Calculated properties

When the reaction Ru(tmm)(CO)3 → Ru(tmm)(CO)2* + CO (Ru(tmm)(CO)3 = tricarbonyl(trimethylenemethane)ruthenium) at a full inhibitor layer of (dimethylamino)trimethylsilane (bound by SiMe3(NMe2) → SiMe3(NMe2)*; 0.9 per nm²) on amorphous Al2O3 with 7.2 F per nm² (1.11 nm² cell) is calculated with r2SCAN+rVV10 (remark: not checked against measurements; one patch of a glass that a learned potential made; the slab has a lower form), the ΔE‡ relative to the separated reactants is 0.94 eV, the reaction barrier from the adsorbed state is 1.84 eV, the change in transition-state energy on inhibition, inhibited minus uninhibited, most favourable site on each surface is 0.45 eV, the reaction energy from the separated reactants to the adsorbed products is 0.84 eV and the reaction energy from the separated reactants to the separated products is 1.05 eV. When the reaction [C4H9S]* + Hf(MeCp)2Me(OMe) → Me* + [C4H9S]Hf(MeCp)2(OMe) (Hf(MeCp)2Me(OMe) = methoxo(methyl)bis(methylcyclopentadienyl)hafnium) at a full inhibitor layer of butanethiol (bound by BuSH → C4H9S* + ½ H2; 6.1 per nm²) on clean W(110) (slab cell with a surface area of 1.48 nm²) is calculated with r2SCAN+rVV10 (remark: not checked against measurements; an inhibitor lifts off the surface, over an unknown barrier; from a constrained structure, not a true saddle), the ΔE‡ relative to the separated reactants is 8.21 eV and the reaction barrier from the adsorbed state is 8.78 eV. We ran optB88-vdW//r2SCAN+rVV10 on the reaction O-[C3H9Si]* + GaMe3 → O-GaMe2* + [C3H9Si]Me (GaMe3 = trimethylgallium) at a full inhibitor layer of (dimethylamino)trimethylsilane (bound by SiMe3(NMe2) + H* → SiC3H9* + C2H7N; 2.5 per nm²), less one molecule per cell, on a-HfO₂ slab with 6.7 surface OH per nm² (slab cell with a surface area of 1.19 nm²) (remark: not checked against measurements; one patch of a glass that a learned potential made) and found that its ΔE‡ relative to the separated reactants is 1.25 eV, its reaction barrier from the adsorbed state is 2.36 eV, its reaction energy from the separated reactants to the adsorbed products is -0.34 eV and its reaction energy from the separated reactants to the separated products is 0.25 eV. We ran optB88-vdW//r2SCAN+rVV10 on the reaction Ru(EtCp)2 → C14H17Ru* + H* (by C-H scission; Ru(EtCp)2 = bis(ethylcyclopentadienyl)ruthenium) at a full inhibitor layer of (dimethylamino)trimethylsilane (bound by SiMe3(NMe2) → SiC5H14N* + ½ H2; 2.2 per nm²), less one molecule per cell, on clean Ru(10-10) (slab cell with a surface area of 0.92 nm²) (remark: not checked against measurements; its electronic state is in doubt; r2SCAN+rVV10's magnetism here may be an artefact) and found that its ΔE‡ relative to the separated reactants is -0.59 eV, its change in transition-state energy on inhibition, inhibited minus uninhibited, most favourable site on each surface is 2.56 eV and its reaction energy from the separated reactants to the adsorbed products is -1.49 eV. We ran rev-vdW-DF2//r2SCAN+rVV10 on the reaction Mo(CO)6 → Mo(CO)5* + CO at a full inhibitor layer of octylphosphonic acid (bound by OctPO3H2 + NH2* → PC8H18O3* + NH3; 4.3 per nm²), less one molecule per cell, on amorphous Si3N4 with 4.3 NH2 and 4.3 NH per nm² (1.16 nm² cell) (remark: not checked against measurements; a structure isn't fully relaxed; from a constrained structure, not a true saddle; its edge-sharing tetrahedra may be unusually reactive; one patch of a glass that a learned potential made; the reference layer relaxed to a lower form; the slab has a lower form) and found that its ΔE‡ relative to the separated reactants is 5.56 eV, its reaction barrier from the adsorbed state is 5.99 eV and its change in transition-state energy on inhibition, inhibited minus uninhibited, most favourable site on each surface is 4.89 eV. When the reaction O-H* + MoOCl4 → O-MoCl4(OH)* on rutile SnO₂(110), hydroxylated (terminal OH: 4.7 nm⁻², bridging OH: 4.7 nm⁻²) (slab cell with a surface area of 1.29 nm²) is calculated with optB88-vdW//r2SCAN+rVV10 (remark: r2SCAN+rVV10 missed its lab check on barriers; other bonds change too; sensitive to the slab's thickness; the saddle may be that of another motion), the ΔE‡ relative to the separated reactants is -0.36 eV. When the reaction Ru(EtCp)2 → Ru(EtCp)* + EtCp* (Ru(EtCp)2 = bis(ethylcyclopentadienyl)ruthenium) at a full inhibitor layer of aniline (bound by aniline → aniline*; 1.3 per nm²), less one molecule per cell, on clean Ir(111) (slab cell with a surface area of 1.59 nm²) is calculated with optB88-vdW//r2SCAN+rVV10 (remark: not checked against measurements; from a constrained structure, not a true saddle), the ΔE‡ relative to the separated reactants is -1.68 eV and the change in transition-state energy on inhibition, inhibited minus uninhibited, most favourable site on each surface is 0.26 eV. When the reaction Hf(NMe2)4 → HfC6H18N3* + C2H6N* (Hf(NMe2)4 = tetrakis(dimethylamido)hafnium) at a full inhibitor layer of butanethiol (bound by BuSH → C4H9S* + ½ H2; 5.0 per nm²) on (2×1) oxygen-covered Mo(110) surface (½ ML in threefold sites) (slab cell with a surface area of 1.82 nm²) is calculated with r2SCAN+rVV10 (remark: not checked against measurements; from a constrained structure, not a true saddle; the inhibitors move aside, over an unknown barrier), the ΔE‡ relative to the separated reactants is 5.26 eV and the reaction barrier from the adsorbed state is 5.97 eV. When the reaction [C7H8N]* + MoO2Cl2 → Cl* + [C7H8N]MoO2Cl at a full inhibitor layer of p-toluidine (bound by toluidine → C7H8N* + ½ H2; 5.6 per nm²) on bare TiN(100) (1.78 nm² cell) is calculated with r2SCAN+rVV10 (remark: not checked against measurements; other bonds change too; the top may be a constrained point on the way into the layer), the ΔE‡ relative to the separated reactants is 4.57 eV. When the reaction O-H* + Mn(iPr-amd)2 → O-Mn(iPr-amd)* + HiPr-amd (Mn(iPr-amd)2 = bis(N,N'-diisopropylacetamidinato)manganese) at a full inhibitor layer of (dimethylamino)trimethylsilane (bound by SiMe3(NMe2) + H* → SiC3H9* + C2H7N; 0.7 per nm²) on methylated amorphous SiO2 (a model of SiOCH), with 2.8 Si-CH3 and 1.4 OH per nm² (1.45 nm² cell) is calculated with rev-vdW-DF2//r2SCAN+rVV10 (remark: not checked against measurements; from a constrained structure, not a true saddle; one patch of a glass that a learned potential made; the slab may have a lower form), the ΔE‡ relative to the separated reactants is -0.52 eV and the reaction barrier from the adsorbed state is 0.39 eV. When the reaction [C4H9S]* + HfCl4 → Cl* + [C4H9S]HfCl3 at a full inhibitor layer of butanethiol (bound by BuSH → C4H9S* + H*; 3.6 per nm²) on clean CoSi₂(111) terminated by a Si-Co-Si trilayer (slab cell with a surface area of 1.10 nm²) is calculated with optB88-vdW//r2SCAN+rVV10 (remark: not checked against measurements; from a constrained structure, not a true saddle), the ΔE‡ relative to the separated reactants is 0.13 eV and the reaction barrier from the adsorbed state is 0.68 eV. When the reaction Ru(EtCp)* + H2 → RuH* + EtCpH on amorphous MoO3 with 4.1 OH per nm² (a model of molybdenum's native oxide), carrying the product of O-H* + Ru(EtCp)2 → O-Ru(EtCp)* + EtCpH (1.46 nm² cell) is calculated with r2SCAN+rVV10 (remark: not checked against measurements; from a constrained structure, not a true saddle; one patch of a glass that a learned potential made), the ΔE‡ relative to the separated reactants is -0.03 eV. We ran r2SCAN+rVV10 on the reaction [C3H2N2]H* + Ru(EtCp)2 → [C3H2N2]Ru(EtCp)* + EtCpH (Ru(EtCp)2 = bis(ethylcyclopentadienyl)ruthenium) at a full inhibitor layer of imidazole (bound by imidazole → C3H3N2* + ½ H2; 6.1 per nm²) on clean Cu(111) (slab cell with a surface area of 1.48 nm²) (remark: not checked against measurements; from a constrained structure, not a true saddle) and found that its ΔE‡ relative to the separated reactants is 4.77 eV and its reaction barrier from the adsorbed state is 5.45 eV. When the reaction [C6H6N]* + Ta(NMe2)5 → NMe2* + [C6H6N]Ta(NMe2)4* (Ta(NMe2)5 = pentakis(dimethylamido)tantalum) at a full inhibitor layer of aniline (bound by aniline → C6H6N* + ½ H2; 3.9 per nm²) on bare TaN(100) (cubic, distorted) (slab cell with a surface area of 1.54 nm²) is calculated with rev-vdW-DF2//r2SCAN+rVV10 (remark: not checked against measurements; from a constrained structure, not a true saddle; its electronic state is in doubt; the ideal slab's distortion is peculiar to this cell), the ΔE‡ relative to the separated reactants is 7.38 eV and the reaction barrier from the adsorbed state is 7.98 eV.